InSr3O (Pm-3m, cubic) / vdW-DF2 (remark: doubtful: the average over energy may be far from the value at the Fermi level itself, and can even change the other way) / D(E) averaged from about 0.4 eV below to about 0.4 eV above EF: 0.697 states/eV per atom
In2Ag5Au (Pbam, orthorhombic), Li-on-Ag substitution (LiAg) (site 3 of 3), 1 in every 20 substituted / PBEsol / D(E) averaged from about 0.4 eV below to about 0.4 eV above EF: 0.286 states/eV per atom
Pt3Mg2Si (R-3m, rhombohedral), neutral Mg on the Si site (MgSi), 24-atom host supercell / LDA / D(E) averaged from about 0.4 eV below to about 0.4 eV above EF: 0.241 states/eV per atom
Al11MnLa (P-1, triclinic), Hg-on-Al substitution (HgAl) (next to 10 Al), 1 in every 22 substituted / v2-sregTM / D(E) averaged from about 0.4 eV below to about 0.4 eV above EF: 0.463 states/eV per atom
Cu5ZrSc4 (P4/mmm, tetragonal), neutral vacancy on the Zr sublattice (VZr), 40-atom host supercell / r2SCAN+D3(BJ) / D(E) averaged from about 0.4 eV below to about 0.4 eV above EF: 0.788 states/eV per atom
KRb2As (P63/mmc, hexagonal), neutral vacancy on the As sublattice (VAs), 32-atom host supercell / PBEsol / D(E) averaged from about 0.4 eV below to about 0.4 eV above EF: 0.305 states/eV per atom
SnAlV6 (Pm-3, cubic) / LDA (remark: doubtful: the average over energy may be far from the value at the Fermi level itself, and can even change the other way) / D(E) averaged from about 0.4 eV below to about 0.4 eV above EF: 1.442 states/eV per atom
ordered InAs0.5Sb0.5 (P4/nmm, tetragonal), S-on-As substitution (SAs), 1 in every 8 substituted / HISS / D(E) averaged from about 0.4 eV below to about 0.4 eV above EF: 0.254 states/eV per atom
AgMgBa (Pnma, orthorhombic) / r2SCAN+SOC / D(E) averaged from about 0.4 eV below to about 0.4 eV above EF: 0.655 states/eV per atom
Ag5Sr (F-43m, cubic) / r2SCAN / D(E) averaged from about 0.4 eV below to about 0.4 eV above EF: 0.411 states/eV per atom
Sc5GeSe5 (C2/m, monoclinic) / r2SCAN / D(E) averaged from about 0.4 eV below to about 0.4 eV above EF: 0.242 states/eV per atom / G_VRH: 50.34 GPa / VRH-averaged elastic modulus E: 122.7 GPa / isotropic Poisson ratio (VRH): 0.219 / polycrystalline P-wave velocity: 5.439 km s⁻¹ / transverse elastic wave velocity in the polycrystal: 3.263 km s⁻¹
Pd2GdO4 (I41/a, tetragonal), neutral Gd on the Pd site (GdPd), 28-atom host supercell / r2SCAN / D(E) averaged from about 0.4 eV below to about 0.4 eV above EF: 0.431 states/eV per atom / spin polarization near the Fermi level: 17.87 % / net spin magnetisation per cell: 33.71 μ_B / largest local spin magnetic moment μ_spin: 6.917 μ_B
MoTaSi2C4 (P3m1, trigonal), Cr-on-Ta substitution (CrTa), 1 in every 4 substituted / r2SCAN / D(E) averaged from about 0.4 eV below to about 0.4 eV above EF: 0.299 states/eV per atom / spin polarization near the Fermi level: -0.81 % / net spin magnetisation per cell: 0.809 μ_B / largest local spin magnetic moment μ_spin: 1.616 μ_B
PtHf3S4Te4 (P2/m, monoclinic), neutral native S interstitial (S_i), 24-atom host supercell / LDA / D(E) averaged from about 0.4 eV below to about 0.4 eV above EF: 0.269 states/eV per atom
HfGa2-type Al2Ti, Mg-on-Ti substitution (MgTi), Mg doping level: 25% / HSE06 / D(E) averaged from about 0.4 eV below to about 0.4 eV above EF: 0.309 states/eV per atom
AuZn3Pt8Ni8Sc4 (Fmm2, orthorhombic) / PBEsol / D(E) averaged from about 0.4 eV below to about 0.4 eV above EF: 0.677 states/eV per atom / energy relative to the composition-weighted average of ScNi2Pt2Au and ScNi2Pt2Zn in their Imm2 forms: -7.929 meV/atom
ZrPd2P2 (P-3m1), neutral C interstitial, 30-atom cell / HISS / D(E) averaged from about 0.4 eV below to about 0.4 eV above EF: 0.416 states/eV per atom
Sc3As2S (C2/m, monoclinic) / PBEsol / D(E) averaged from about 0.4 eV below to about 0.4 eV above EF: 0.313 states/eV per atom / G_VRH: 64.97 GPa / VRH-averaged elastic modulus E: 159.3 GPa / isotropic Poisson ratio (VRH): 0.226 / polycrystalline P-wave velocity: 6.294 km s⁻¹ / transverse elastic wave velocity in the polycrystal: 3.743 km s⁻¹
AuFe2Hf5 (I4/mcm, tetragonal), Zr-on-Hf substitution (ZrHf) (14-fold site), 1 in every 20 substituted / HISS / D(E) averaged from about 0.4 eV below to about 0.4 eV above EF: 0.551 states/eV per atom
Ti2GeN (P63/mmc, hexagonal), W-on-Ti substitution (WTi), 1 in every 16 substituted / HSE06 / D(E) averaged from about 0.4 eV below to about 0.4 eV above EF: 0.432 states/eV per atom
Ir2WV (P4/mmm, tetragonal), neutral interstitial He (He_i), 32-atom host supercell / r2SCAN+D3(BJ)+SOC / D(E) averaged from about 0.4 eV below to about 0.4 eV above EF: 0.704 states/eV per atom
Ti2LaBaO6 (P4/mmm, tetragonal), neutral interstitial N (N_i), 30-atom host supercell / r2SCAN / D(E) averaged from about 0.4 eV below to about 0.4 eV above EF: 0.240 states/eV per atom
Sn3AlLa4 (Pmm2, orthorhombic), neutral vacancy on the La sublattice (VLa) (next to 7 Sn), 32-atom host supercell / HSE06 / D(E) averaged from about 0.4 eV below to about 0.4 eV above EF: 0.652 states/eV per atom
Zr6C3O2 (C2/m) / LDA / D(E) averaged from about 0.4 eV below to about 0.4 eV above EF: 0.309 states/eV per atom